Computed values

formula & symmetry & functional & remark & enthalpy of formation [eV/atom] \\
\hline
monoclinic La4Pd3PtSi4 & No. 5 & AM05 & doubtful: it includes the strain energy of another functional's geometry & -1.0 \\